hexagonal perovskite barium nickel trioxide / r2SCAN+U+rVV10 / E_f -1.89 eV/atom
(001) CuIn₅S₈ surface in P4̄2m / DFT-r2SCAN (remark: may be polar) / specific surface energy 0.38 J m-2
Tl₄As₂S₅ in Cm / r2SCAN with independent particles and HSE06's gap / polarization-dependent absorption edge shift 0.20 eV / high-frequency dielectric constant ε∞ in the independent-particle approximation 8.82 / maximum theoretical power conversion efficiency (PCE) of a solar absorber layer 500 nm thick 18.4 % / abs. coeff. (589 nm) 7.74 per μm
Ba₄Au₂O₇ in P2₁/c / r2SCAN+U / magnetic moment 0.00 Bohr magnetons per atom